compound; symmetry; case; method; result
Ta6AlGe; #200; -; BEEF-vdW; DOS within ~0.2 eV of EF 1.293 states/eV per atom
HfTi3C2N2; #139; -; r²SCAN+D3(BJ); DOS within ~0.2 eV of EF 0.307 states/eV per atom
LuSi; #63; -; DFT (r2SCAN); DOS within ~0.2 eV of EF 0.416 states/eV per atom
A15 Nb3Sn; #223; uniaxially strained by -2% along [111]; DFT (r2SCAN); "DOS within ~0.2 eV of EF 1.273 states/eV per atom; tension-positive uniaxial stress -1.102 GPa"